DFT results

the reaction Al(CH3CH(CH2)CH3)3Cl* → Al(CH3CH(CH2)CH3)3* + Cl* on Al/Ru-terminated RuAl(110) by harmonic transition-state theory on rev-vdW-DF2 (remark: this method missed its lab check on barriers; the barrier may be too low, as DFT didn't follow the whole path) → log10 kf(200 °C) in s⁻¹ 8.3, log10 kf(300 °C) in s⁻¹ 9.2, log10 kf(400 °C) in s⁻¹ 9.7, log10 of the backward rate constant in site⁻¹ s⁻¹ at 300 °C and unit coverages 1.3
second reaction intermediate of aqueous-phase cleavage of Si(OH)3-SiF3, a silicon cluster model, at the Si-Si bond by the F⁻ anion, 3 further explicit waters, etchant at 1 mol/L, associative path; at this point: with the bond broken and a new group on the center by B3LYP-D4/C-PCM → internuclear distance of the scissile Si–Si bond to the leaving group 4.927 Å, length of the new Si-F bond 1.610 Å, angle between the newly bound group and the leaving group at the reaction center 145 deg
(0001) surface of fluorinated α-Al2O3, 10.2 F atoms/nm², reaction Al(NMe3)* + 3 F* → Al vacancy + AlF3(NMe3)(g) at a top Al atom (originally bonded to 3 F and 3 O), in a rebuilt form of the surface, 1.37 nm² cell by RPBE//r2SCAN+rVV10 (remark: not checked against measurements; a state may be metastable; the surface has many rebuilt forms, and lower ones may exist) → etch product desorption energy 1.99 eV
zinc substituted for silicon at the coincidence interface between silicon-terminated CoSi2(111) and beta-Si3N4(0001), substituting for Si 2.3 Å from the interface plane, one solute atom per 0.49 nm², matched at 4:1 surface cells, rotated by 0°, Si3N4 strained by -1.2% and -1.2% by DFT (r2SCAN) (remark: not checked against measurements; an idealized interface, with no sites tried inside the Si3N4; depends on the coverage, as the cell is narrow) → segregation energy E_seg (zero: solute substituting in bulk CoSi2, negative: bound) -0.34 eV
Ge(100)-(2×1) with one OH and one H coadsorbed on each dimer in a non-alternating arrangement along the row, O atom (in C4H10AlO; bonded to C and Al) of the adsorbed product of the step O-H* + AlMe2(OiPr) → O-AlMe(OiPr)* + CH4, coverage 0.78 per nm² by PBEsol ΔSCF on r2SCAN+rVV10 geometries (remark: not checked against measurements; the product may have lower forms) → ΔEB(O 1s) relative to gas-phase Al(CH3)2(OiPr) (O bonded to C and Al) -1.75 eV
β-Si3N4(0001) with 6.0 NH2/nm² and 6.0 NH/nm², band of the antisymmetric Si-N stretch of NH bonded to two Si (mixed with the bend of NH bonded to two Si; 9 modes per cell), 1.5 nm² cell by r2SCAN+rVV10 (remark: such values missed their lab check in r2SCAN+rVV10) → intensity-weighted harmonic frequency ΣI_iω_i/ΣI_i 953 cm^-1
amorphous In-Ga-Zn-O (In:Ga:Zn = 4:1:1), O atom (neighbours Ga at 1.88 Å (which has 4 O), Ga at 1.98 Å (4 O), Zn at 2.10 Å (4 O), In at 2.18 Å (5 O); 2.41 Å from the defect) at an O vacancy holding one H (charge +1; as H on metal; the missing O was bonded to 2 In, 1 Ga and 1 Zn; nearest metals Ga at 1.6 Å, Zn at 2.1 Å, In at 2.4 Å, In at 2.5 Å and Ga at 3.2 Å) by LAK on r2SCAN geometries (remark: such values missed their lab check; a learned potential made the glass) → ¹⁷O quadrupole coupling constant (C_Q) 1.74 MHz, ηQ 0.51
a-CaMgSi2O6, one H2O molecule, at one cell's bottleneck, in a ring of 4 Ca, 1 Si and 5 O atoms, centred 1.83 Å from the nearest atom of the undisturbed glass, closest contact H to O 1.47 Å, at the transition state by r2SCAN+rVV10 (remark: a learned potential made the glass; bonds of the glass change; for the intact gas, which may also react with the glass) → q_Bader(molecule) -0.06 e, maximum bond length in the molecule 1.012 Å, max. glass-atom displacement 0.70 Å, glass strain energy 1.20 eV
pristine Cu(111), C atom (in CH2; bonded to 2 H, and to 3 Cu of the surface) of the adsorbed product of the step Me* → CH2* + H* (earlier: Me is adsorbed alone), coverage 1.14 per nm² by r2SCAN ΔSCF on r2SCAN+rVV10 geometries (remark: not checked against measurements; the product may have lower forms) → work-function-corrected C 1s binding energy shift vs. C with 4 bonded H neighbours in CH4 vapour (Φ of the adsorbate-free surface added) -3.43 eV, C 1s binding-energy shift excluding final-state relaxation, with the pre-adsorption surface work function added (reference: C bonded to 4 H in gas-phase CH4) 1.68 eV, final-state (FS) term of the C 1s CLS (ref. C bound to 4 H in CH4 gas, adsorbate-free surface WF added) -5.11 eV
hydroxylated w-ZnO(0001) with a bridging OH coverage of 5.6 nm⁻², surface O atom (bonded to 3 Zn, and to In of the adsorbate; 0.1 Å below the adsorbate-free surface's top heavy atom) beside the adsorbed product of the step O-H* + In(acac)3 → O-In(acac)2* + Hacac, coverage 0.92 per nm² by r2SCAN+rVV10 (remark: the slab has an unscreened polarization field; the product may have lower forms) → min. O-Zn bond distance 2.03 Å, d_max(O–Zn) 2.16 Å, bond length between surface O and adsorbate In 2.05 Å
tetragonal (P42/nmc) ZrO2 with Be on 3.12% of the cation sites and compensating vacancies on 1.56% of the O sites, clamped to the polar phase's (111) plane at 0% biaxial strain, in its own lowest orientation, one quasi-random Zr31BeO63 cell by DFT-LDA (remark: the same calculation in r2SCAN+rVV10 missed its lab check) → energy relative to the polar orthorhombic Pca2_1 film -22.9 meV per formula unit
bare W(110), surface W atom (bonded to 10 W, and to Cl and Al of the adsorbate; 0.1 Å above the adsorbate-free surface's top heavy atom) beside the adsorbed product of the step AlCl3 → AlCl2* + Cl*, coverage 0.88 per nm² by r2SCAN on r2SCAN+rVV10 geometries (remark: the product may have lower forms) → atoms-in-molecules (AIM) charge on W in the ground state 0.20 e, Bader charge on core-ionised W, counting the hole's positive charge -0.41 e
amorphous In-Ga oxide (In:Ga = 1:5), Ga atom (neighbours O at 1.79, 1.79, 1.87 and 1.94 Å; nearest metal Ga at 2.69 Å; 2.29 Å from the defect) at interstitial H (charge +1; as a hydroxyl; nearest metals Ga at 2.3 Å, Ga at 2.5 Å, In at 2.5 Å, Ga at 2.6 Å and Ga at 3.0 Å) by HSE06 on r2SCAN geometries (remark: such values missed their lab check; a learned potential made the glass) → gallium-71 quadrupolar coupling C_Q 31.9 MHz, ηQ 0.56
bare rutile SnO2(110), ordered monolayer of the carboxylic acid C7H6O2 (R-COOH → RCOO* + H*, R = phenyl, H* on a surface anion), 3.11 molecules per nm², 2 per cell by optB88-vdW on rev-vdW-DF2 geometries (remark: not checked against measurements; sensitive to the slab's thickness) → reaction energy per molecule relative to the uncoated surface and gas-phase molecules (negative = favorable) -2.76 eV
substitutional In on the Si site with added H near the Si4O5N2/Si(001) interface, 3.4 Å into the Si from interface 1 by hybrid DFT (HSE06) (remark: one site in one model; not checked against measurements) → energy of passivation with H2 molecules as the source or sink of atoms (EF midway between the Si VBM and CBM, negative if exothermic) 0.10 eV
Sb substituting for Si at the coincidence NiSi2–TiN interface (Si-terminated NiSi2(111), N-terminated TiN(111)), one solute atom per 0.88 nm², matched at 7:12 surface cells, rotated by 10.9°, TiN strained by -2.8% and -2.8% by DFT (r2SCAN) (remark: this method missed its lab check; an idealized interface, with no sites tried inside the TiN; the fracture surfaces are metastable; the conductor would break within itself first) → Rice-Wang embrittlement energy per solute atom, signed negative for embrittlers and positive for cohesion enhancers, solute ending up on the NiSi2 fracture surface -2.04 eV, change in interfacial work of separation ΔW_sep per area, solute on the NiSi2 side after fracture -0.37 J m⁻²